Computed values

r²SCAN gives a Zn atom (bonded to 4 O; to 5 O without the defect; 2.39 Å from the defect) at an O vacancy (charge +2; the missing O was bonded to 1 Ga and 3 Zn; nearest metals Zn at 2.2 Å, Zn at 2.4 Å, Ga at 2.4 Å, Zn at 2.6 Å and Ga at 3.1 Å) in In-Ga-Zn oxide (amorphous, 1:1:4 metal atomic ratio) (remark: not checked against measurements; a learned potential made the glass; without the cell's charged background, about 0.2 eV higher per unit of positive charge; with the core hole its sign may differ) a Zn 1s binding energy shift without final-state effects, relative to the Zn average in the defect-free film of 0.11 eV and a ΔE_B(Zn 1s, initial state) with respect to the same site in the defect-free cell of 0.24 eV. r2SCAN+rVV10//rev-vdW-DF2 gives the reaction NH* → H* + N* on Al/Ni-terminated NiAl(110) precovered with 10.7 O per nm² (periodic surface cell of 0.94 square nanometres) (remark: the same calculation in rev-vdW-DF2 missed its lab check on clean surfaces' barriers; the surface itself rearranges; the layer rearranges into a higher form than its reference, and a lower one may exist) a forward barrier E_a,fwd, referenced to the adsorbed reactant of 1.22 eV. ωB97M-V//ωB97X-D3(BJ) gives the gas-phase dissociation Ti(NH2)(NMe2)⁻ → Ti(NMe2) + NH2⁻ (remark: not checked against measurements; a ground state's spin is unsure) a fragmentation energy at 0 K of 3.78 eV. r2SCAN + Landauer transport gives the (33-68)[1-100] STGB in hcp Ru (remark: this method missed its lab check; may not be converged) an areal resistance of 0.656 fΩ m², a 1 − T̄ (T̄ = mean electron transmission probability) of 53.1 % and a specific Landauer conductance (per unit area) of 0.8094 ×10¹⁵ S/m². HSE06 on r2SCAN geometries gives an O atom (bonded to 3 In and 1 Zn at 2.03 to 2.31 Å) in In-Ga-Zn oxide (amorphous, 4:2:3 metal atomic ratio) (no defects, quench #1) (remark: such values missed their lab check; a learned potential made the glass) a ¹⁷O quadrupole coupling constant (C_Q) of 2.86 MHz. RPBE + Boltzmann transport predicts that L21 ScCu2In (remark: the same calculation in r2SCAN missed its lab check) has an electron-phonon resistivity ρ_e-ph at T = 295 K of 15.7 μΩ·cm, an electron-phonon resistivity ρ_e-ph at T = 373 K of 19.9 μΩ·cm and an electron-phonon resistivity ρ_e-ph at T = 673 K of 35.5 μΩ·cm. HSE06 on r2SCAN geometries predicts that a Ga atom (bonded to 4 O at 1.82 to 1.87 Å) (the highest in coupling of 3 such) in low-density non-crystalline InGaZnO4 (mass density 5.24 g/cm³) (no defects, quench #4) (remark: such values missed their lab check; a learned potential made the glass) has a gallium-71 quadrupolar coupling C_Q of 26.5 MHz. DD-r2SCAN predicts that a missing O atom (v_{O}) in monoclinic Ga2O3 (lowest-energy configuration for each charge state) (remark: not checked against measurements) has a relaxation volume of the defect with charge 0 of -2.6 Å^3, a dE_f/dε for biaxial strain in the (001) plane, tension positive, q = 0 of 91 meV/% and a strain derivative of the defect formation energy under uniaxial tension along [100], charge state 0 of -42 meV/%. r2SCAN+rVV10 predicts that the reaction O-H* + HfCl4 → O-HfCl3* + HCl at a full inhibitor layer of benzotriazole (bound by benzotriazole + OH* → C6H4N3* + H2O; 2.1 per nm²), less one molecule per cell, on amorphous SiO2 with 4.1 OH/nm² (1.45 nm² periodic slab model) (remark: one patch of a glass that a learned potential made; the reference layer relaxed to a lower form; the slab has a lower form) has a Bader net atomic charge of the reacting O at the saddle point of -1.49 e, a Bader net atomic charge of the reacting H at the saddle point of 0.45 e, a Bader net atomic charge of the reacting Hf at the saddle point of 2.53 e and a Bader net atomic charge of the reacting Cl at the saddle point of -0.48 e. r2SCAN+rVV10 predicts that the removal of one surface atom as TiO2(g) on initially bare TiN(100), after replacing 5.6 N per nm² by O (0.71 nm² cell) (remark: not checked against measurements; an upper bound) has a removal energy at the easiest site found, with any ligands taken from the surface of 10.68 eV. RPBE//rev-vdW-DF2 gives an adsorbate layer of NH on Al3Ta(110) with Al termination (periodic surface cell of 1.4 square nanometres) (remark: not checked against measurements; the surface itself rearranges; lies above a mixture of thinner and denser layers in rev-vdW-DF2) a mean energy of formation per adsorbate from NH3(g) and H2(g) at 8.6 per nm² of -0.17 eV. r²SCAN predicts that a Ga atom (bonded to 5 O; 3.84 Å from the defect) at interstitial H (charge +1; as a hydroxyl; nearest metals Ga at 2.4 Å, Zn at 2.5 Å, Zn at 2.5 Å, Zn at 2.6 Å and Zn at 2.8 Å) in amorphous Ga-Zn-O with Ga:Zn = 1:2 (remark: not checked against measurements; a learned potential made the glass; includes a lasting rearrangement of the glass; without the cell's charged background, about 0.2 eV higher per unit of positive charge; with the core hole its sign may differ) has a Ga 1s binding energy shift without final-state effects, relative to the Ga average in the defect-free film of 0.06 eV and a ΔE_B(Ga 1s, initial state) with respect to the same site in the defect-free cell of -0.08 eV. r2SCAN with HSE06 band edges predicts that F on O's site in rutile GeO2 in P42/mnm (with the pure elements as reservoirs) (remark: not checked against measurements) has a defect formation enthalpy with the Fermi energy at midgap of -0.92 eV and a q minimizing the formation energy E_f(q) at E_F = E_g/2 above the VBM of 1 e. r2SCAN on r2SCAN+rVV10 geometries predicts that a free-standing (010) film of 6 cation layers cut from monoclinic (P21/c) HfO2 (with 2 H2O taken up on each face per 26 Å² cell) (remark: not checked against measurements) has an E_form from bulk monoclinic P21/c and free molecular H2O at 0 K of -60.2 meV per cation. GGA-PBEsol predicts that Er-doped m-Hf0.5Zr0.5O2 (P21/c), 6.25 cat% Er, with 1.56% compensating O vacancies (ε_xx = ε_yy = -2% referred to the polar phase's (001) plane, this phase's own lowest-energy orientation, one SQS realization, Hf15Zr15Er2O63) (remark: not checked against measurements; 4f levels left out) has a calculated electronic band gap (counting any defect levels) of 3.68 eV. ωB97M-V//ωB97X-D3(BJ) predicts that the gas-phase ion-pair formation e⁻ + Ga(CH2tBu)Cl2 → Ga(CH2tBu)Cl⁺ + Cl⁻ + e⁻ (remark: not checked against measurements) has a thermochemical threshold at 0 K of 7.33 eV. HSE06+rVV10 on r2SCAN+rVV10 geometries predicts that Nb (single atom) / free-standing pristine 1L 1T-PtSe2 (remark: the same calculation in r2SCAN+rVV10 missed its lab check) has an adsorption energy at the most stable site, relative to the isolated atom (positive = bound) of 5.85 eV. optB88-vdW//rev-vdW-DF2 predicts that the reaction MoO(acac)2* → Mo(acac)2* + O* on Mo(321) (acac: acetylacetonate) (remark: this method puts whole depositions too far uphill) has a reaction energy with each species adsorbed separately of -0.25 eV. transition-state theory on HSE06-D3(BJ)//r2SCAN+rVV10 gives the reaction triazole → C2H2N3* + H* (by N-H scission, opening one of the surface's Si-N bonds; triazole = 1,2,4-triazole) on amorphous Si3N4 surface with 4.3 NH2 nm⁻² and 4.3 NH nm⁻² (1.16 nm² supercell, gas pressure 10 Pa) (remark: r2SCAN+rVV10 missed its lab check on sticking probabilities; a lower path may exist; an unconfirmed saddle; its edge-sharing tetrahedra may be unusually reactive; one patch of a glass that a learned potential made; the product can fall back, so it assumes a further step that takes 1 s; the slab has a lower form; with estimated vibrations) a log10 of the net rate per site in s⁻¹ at 150 °C, for this reaction in the absence of competing ones of -3.4, a log10 of the net rate per site in s⁻¹ at 250 °C, for this reaction in the absence of competing ones of -5.3, a log10 of the net rate per site in s⁻¹ at 350 °C, for this reaction in the absence of competing ones of -6.7 and a log10 of the net rate per site in s⁻¹ at 450 °C, for this reaction in the absence of competing ones of -7.6. r2SCAN on r2SCAN+rVV10 geometries gives an I atom (bonded to Hf, and to Ti of the surface; one of 4 alike) of intact adsorbed HfI4 on bare C54-phase TiSi2(001) (at a coverage of 0.64/nm²) (remark: the thin slab distorts; the surface is metastable, as it has a lower form) an I Bader charge (ground state) of -0.58 e, a QTAIM charge of I in the presence of the core hole, including the hole's charge of -0.03 e, a ΔN_Bader of the adsorbate (core-hole state minus ground state, overestimates charge transfer) of 0.60 and a range (max − min) of I 3d5/2 shifts over like atoms in the initial-state approximation of 0.25 eV. HSE06 on r2SCAN geometries gives an O atom (bonded to 2 In and 1 Ga; 3.14 Å from the defect) at interstitial H (charge +1; as a hydroxyl; nearest metals In at 2.4 Å, In at 2.8 Å, In at 2.8 Å, In at 2.9 Å and Ga at 3.0 Å) in In-Ga-Zn oxide (amorphous, 4:1:1 metal atomic ratio) (remark: such values missed their lab check; a learned potential made the glass) a ¹⁷O quadrupole coupling constant (C_Q) of 5.49 MHz. r2SCAN+rVV10 gives the reaction HCl(g) → HCl(surface, split or whole) on Si(100)-(2×1), with one H on each dimer atom, after adsorbing 5.1 HCl per nm² (1.18 nm² cell) (remark: this method missed its lab check on metals; a rebuilt layer, which a real surface needn't reach) an average ΔE of reaction over the coverage range from zero to the present coverage of -0.96 eV and a mean energy of reaction for raising the coverage from 3.4 per nm² to this value of -0.95 eV. HSE06 on r2SCAN geometries gives a Ga atom (neighbours O at 1.78, 1.84 and 1.88 Å; nearest metal Ga at 2.61 Å; 2.3 Å from the defect) at an O vacancy holding one H (charge 0; as H on metal; the missing O was bonded to 3 Ga; nearest metals Ga at 1.8 Å, Ga at 1.9 Å, Ga at 2.3 Å, Zn at 3.1 Å and Zn at 3.2 Å) in amorphous Ga-Zn oxide (Ga:Zn = 1:1) (remark: not checked against measurements; a learned potential made the glass; this method's Ga and In couplings were 30 to 70% too small in two measured radicals; the isotropic part lacks core polarization; this form is never the stable one in HSE06) a Fermi contact term of the ⁶⁹Ga nucleus of 689 MHz, a smallest-magnitude principal value of the ⁶⁹Ga hyperfine tensor of 632 MHz, a principal ⁶⁹Ga hyperfine coupling constant of intermediate magnitude of 639 MHz and a principal value of A(⁶⁹Ga) with the largest magnitude of 797 MHz. PBEsol ΔSCF on r2SCAN+rVV10 geometries predicts that an O atom (bonded to C; O-C 1.14 Å) of intact adsorbed CoCp(CO)2 on clean Si-Co-Si trilayer-terminated CoSi2(111) (at a coverage of 0.91/nm²) (remark: its lab check passed, but had no case like this; partly dissociated, with a bond stretched by over 18%) has an E_B(O 1s) (E_F = 0, calibrated to one experimental line) of 532.98 eV.